Formula, Symmetry, Case, Functional, Remark, Result
Hg2ZnS3, Cmc21, "(100) surface, 6.0 Å film", HISS, -, calculated min. direct gap 2.925 eV
Sn2In2AgAu7, C2/m, "bismuth incorporated on the tin sublattice, 1 out of 4", SG4, doubtful: it includes the strain energy of another functional's geometry, ΔE_sub 0.3 eV